r²SCAN+U gives a random substitutional alloy of V0.5Ti0.5O2 (C2/m, no. 12) an average sphere-integrated spin moment magnitude per V atom of 0.76 Bohr magnetons. r²SCAN+rVV10 with HSE06 band edges gives a La-on-Ca antisite in CaLaAgTe3 (P21/m, no. 11) (at the chemical potential limit most favorable to the defect) a defect formation energy E^f for a mid-gap Fermi level of 0.12 eV. r²SCAN+rVV10 predicts that Mn2RhS6 (C2/m, no. 12) has a V/N of 18 Å³/atom. DFT-r2SCAN gives the (111) Mn23C6 surface (Fm-3m, no. 225) (top layer 3 Mn, then 3 Mn and 2 C) a Mn surface-atom displacement along the outward normal, referenced to the slab center of 0.08 Å. r²SCAN with HSE06 band edges gives a Mg-on-In antisite in Mg2InPN4 (Pmn21, no. 31) (remark: further charges may be stable) an emission linewidth at 300 K for electron capture by the 0 charge state of 0.51 eV. r²SCAN with HSE06 band edges predicts that Nd substituting for Pd in palladium(II) selenate (C2/c, no. 15) (at the chemical potentials of the host's decomposition phases) has a defect formation energy E^f for a mid-gap Fermi level of 1.04 eV. DFT-r2SCAN predicts that the (001) Ca4Pd4Si3 surface (C2/c, no. 15) (top layer Pd, then Si) has a surface energy σ of 1.0 J m-2. DFT-r2SCAN gives the (100) Ti2NiIr surface (Fm-3m, no. 225) (top layer a half layer of Ti, then NiIr) a surface energy σ of 2.6 J m-2. r²SCAN with HSE06 band edges predicts that O substituting for Te in arsenopyrite-type RuSbTe (at the chemical potential limit most favorable to the defect) (remark: further charges may be stable) has a defect formation energy E^f for a mid-gap Fermi level of 2.77 eV. DFT-HSE06 predicts that Dy substituting for Ba in BaGaSnH (P3m1, no. 156) (remark: 4f levels left out) has a donor level (+1/0) above E_v of 0.82 eV and a donor ionization energy (+1/0) of 0.00 eV. DFT-r2SCAN gives the (20-1) LaY2Ni4Zn2 surface (C2/m, no. 12) (top layer La, then Y and, on the other side, top layer Y, then Ni) an average surface formation energy of 1.21 J m-2 and a mean tensile surface stress τ (in-plane average) of 1.5 N/m. DFT-r2SCAN gives the (110) surface of PdO2 (Pnnm) (ending in O over O and 2 Pd) an O surface-atom displacement along the outward normal, referenced to the slab center of 0.04 Å.